At the DFT (r2SCAN) level, BiPdCa (F-43m, No. 216) shows a density of states within about 0.2 eV of the Fermi level of 0.686 states/eV per atom, a mean Fermi velocity of 4.951 10⁵ m/s, a shear modulus (Hill average) of 24.36 GPa, a Young's modulus (Hill average) of 64.75 GPa, an elastic constant C11 of 107.6 GPa and an elastic constant C12 of 40.90 GPa.
At the DFT (r2SCAN) level, HfTiMoCo (P4mm) shows a density of states within about 0.2 eV of the Fermi level of 0.827 states/eV per atom, a mean Fermi velocity of 3.860 10⁵ m/s, a spin polarisation near the Fermi level of -1.20 % and a largest spin moment on one atom of 1.232 μB.
At the hybrid DFT (HSE06) level, In2NP (R3m) shows a density of states within about 0.2 eV of the Fermi level of 0.069 states/eV per atom.
According to hybrid DFT (HSE06), Ta4ScHf (F-43m, No. 216) has a density of states within about 0.2 eV of the Fermi level of 1.768 states/eV per atom.
At the DFT (r2SCAN) level, ScZrN (P-6m2) shows a density of states within about 0.2 eV of the Fermi level of 0.330 states/eV per atom.
At the PBEsol+D3(BJ) level, ordered Ga0.75Al0.25P0.5Sb0.5 (P3m1, No. 156) (on the lattice of Ga3AlP2As2) shows a density of states within about 0.2 eV of the Fermi level of 0.049 states/eV per atom.
At the r²SCAN+D3(BJ)+SOC level, PtLiF6 (R-3, No. 148) (remark: doubtful: the average over energy may be far from the value at the Fermi level itself, and can even change the other way) shows a density of states within about 0.2 eV of the Fermi level of 0.704 states/eV per atom.
At the DFT (r2SCAN) level, HfPdAgAl (F-43m) shows a density of states within about 0.2 eV of the Fermi level of 0.368 states/eV per atom and a mean Fermi velocity of 5.497 10⁵ m/s.